First-principles data

Calculations on cubic InSb (F-43m) (under (111)[1-10] shear, all other stress components relaxed) with DFT (PBEsol) yield a true shear stress (at 21% shear strain) of 2.58 GPa, a true shear stress (at 24.5% shear strain) of 2.67 GPa and a true shear stress (at 28% shear strain) of 2.61 GPa.

Calculations on cubic BeSe (F-43m) (under (111)[11-2] shear, all other stress components relaxed) with DFT (PBEsol) yield a true shear stress (at 21% shear strain) of 6.35 GPa, a true shear stress (at 24.5% shear strain) of 6.90 GPa, a true shear stress (at 28% shear strain) of 7.36 GPa, a true shear stress (at 31.5% shear strain) of 7.74 GPa, a true shear stress (at 35% shear strain) of 8.06 GPa and a true shear stress (at 38.5% shear strain) of 8.34 GPa.

With DFT (PBEsol), we obtain for Co (P63/mmc) (in shear on (11-22) along [-1-123], other stresses relaxed) a true shear stress (at 14.9% shear strain) of 12.5 GPa, a true shear stress (at 15.8% shear strain) of 12.0 GPa and a true shear stress (at 17.5% shear strain) of 10.2 GPa.

With r2SCAN meta-GGA, we obtain for TiO2 (I41/amd) (anatase structure, in shear on (010) along [100], other stresses relaxed) a true shear stress (at 1.4% shear strain) of 0.91 GPa, a true shear stress (at 3.5% shear strain) of 2.28 GPa, a true shear stress (at 7% shear strain) of 4.57 GPa, a true shear stress (at 10.5% shear strain) of 6.87 GPa and a true shear stress (at 14% shear strain) of 9.17 GPa.

With r2SCAN meta-GGA, we obtain for tetragonal TiAl (P4/mmm) (L1₀ structure, shear on the (111) plane in the [1-10] direction, all other stress components relaxed) (remark: run without spin, though a magnetic state lies lower at the highest stress) a true shear stress (at 21% shear strain) of 8.32 GPa, a true shear stress (at 22.8% shear strain) of 8.22 GPa and a true shear stress (at 24.5% shear strain) of 7.70 GPa.

Calculations on LiF (Fm-3m) (in shear on (001) along [110], other stresses relaxed) with RPBE yield a true shear stress (at 17.5% shear strain) of 7.12 GPa, a true shear stress (at 19.2% shear strain) of 7.06 GPa and a true shear stress (at 21% shear strain) of 6.58 GPa.

Calculations on cubic Ru (Fm-3m) (under (111)[11-2] shear, all other stress components relaxed) with RPBE yield a true shear stress (at 1.4% shear strain) of 1.92 GPa, a true shear stress (at 3.5% shear strain) of 4.72 GPa and a true shear stress (at 7% shear strain) of 9.48 GPa.

With DFT (PBEsol), we obtain for Be (P63/mmc) (in shear on (0001) along [2-1-10], other stresses relaxed) a true shear stress (at 17.5% shear strain) of 19.6 GPa, a true shear stress (at 19.2% shear strain) of 19.1 GPa and a true shear stress (at 21% shear strain) of 17.9 GPa.

Calculations on cubic AlN (F-43m) (under (111)[-1-12] shear, all other stress components relaxed) with r2SCAN meta-GGA (remark: past the first instability in r2SCAN) yield a true shear stress (at 42% shear strain) of 34.7 GPa.

With RPBE, we obtain for NaCl (Fm-3m) (in shear on (110) along [1-10], other stresses relaxed) (remark: past the first instability in r2SCAN) a true shear stress (at 14.9% shear strain) of 1.38 GPa, a true shear stress (at 15.8% shear strain) of 1.41 GPa, a true shear stress (at 16.6% shear strain) of 1.44 GPa, a true shear stress (at 17.5% shear strain) of 1.45 GPa, a true shear stress (at 18.4% shear strain) of 1.47 GPa and a true shear stress (at 19.2% shear strain) of 1.48 GPa.

With r2SCAN meta-GGA, we obtain for CuI (F-43m) (in shear on (111) along [1-10], other stresses relaxed) a true shear stress (at 42% shear strain) of 2.68 GPa and a true shear stress (at 43.8% shear strain) of 2.66 GPa.

Calculations on hexagonal BN (P63/mmc) (layered hexagonal structure, (0001)[1-100] shear, other stresses relaxed) with rev-vdW-DF2 yield a true shear stress (at 1.4% shear strain) of 0.08 GPa, a true shear stress (at 3.5% shear strain) of 0.18 GPa, a true shear stress (at 5.2% shear strain) of 0.26 GPa, a true shear stress (at 6.1% shear strain) of 0.28 GPa, a true shear stress (at 7% shear strain) of 0.30 GPa and a true shear stress (at 8.8% shear strain) of 0.32 GPa.

Calculations on cubic AlAs (F-43m) (under (110)[1-10] shear, all other stress components relaxed) with RPBE yield a true shear stress (at 1.4% shear strain) of 0.39 GPa, a true shear stress (at 3.5% shear strain) of 0.97 GPa, a true shear stress (at 7% shear strain) of 1.90 GPa, a true shear stress (at 10.5% shear strain) of 2.78 GPa, a true shear stress (at 14% shear strain) of 3.57 GPa and a true shear stress (at 17.5% shear strain) of 4.29 GPa.

Calculations on hexagonal Zr (P63/mmc) (under (0001)[2-1-10] shear, all other stress components relaxed) with RPBE yield a true shear stress (at 1.4% shear strain) of 0.40 GPa, a true shear stress (at 3.5% shear strain) of 0.98 GPa, a true shear stress (at 7% shear strain) of 1.86 GPa, a true shear stress (at 10.5% shear strain) of 2.59 GPa, a true shear stress (at 14% shear strain) of 3.06 GPa and a true shear stress (at 16.1% shear strain) of 3.13 GPa.

Calculations on hexagonal BeO (P63mc) (wurtzite, (0001)[2-1-10] shear, all other stress components relaxed) with RPBE yield a true shear stress (at 1.4% shear strain) of 1.86 GPa, a true shear stress (at 3.5% shear strain) of 4.63 GPa, a true shear stress (at 7% shear strain) of 9.08 GPa, a true shear stress (at 10.5% shear strain) of 13.2 GPa, a true shear stress (at 14% shear strain) of 16.8 GPa and a true shear stress (at 17.5% shear strain) of 19.8 GPa.

With DFT (PBEsol), we obtain for hexagonal SiC (P63mc) (6H structure, (0001)[1-100] shear strain applied, other strain components free to relax) a true shear stress (at 1.4% shear strain) of 2.23 GPa, a true shear stress (at 3.5% shear strain) of 5.55 GPa, a true shear stress (at 7% shear strain) of 10.9 GPa, a true shear stress (at 10.5% shear strain) of 15.8 GPa, a true shear stress (at 14% shear strain) of 20.1 GPa and a true shear stress (at 17.5% shear strain) of 23.7 GPa.

With r2SCAN meta-GGA, we obtain for cubic HfC (Fm-3m) (under (111)[11-2] shear, all other stress components relaxed) (remark: past the first instability in r2SCAN) a true shear stress (at 21% shear strain) of 40.2 GPa, a true shear stress (at 24.5% shear strain) of 45.1 GPa, a true shear stress (at 28% shear strain) of 49.1 GPa, a true shear stress (at 31.5% shear strain) of 52.4 GPa, a true shear stress (at 35% shear strain) of 54.7 GPa and a true shear stress (at 38.5% shear strain) of 56.1 GPa.

Calculations on Cu (Fm-3m) (in shear on (110) along [001], other stresses relaxed) with RPBE (remark: past the first instability in r2SCAN) yield a true shear stress (at 17.5% shear strain) of 10.7 GPa.